Calculated properties

MnPdCo₃Ni₃ (Pm, monoclinic) was studied in optB86b-vdW (remark: doubtful: it includes the strain energy of another functional's geometry), where its ΔH_mix relative to MnPdNi₆ (P6̄m2) and MnPdCo₆ (P6̄m2) equals 20.04 meV/atom.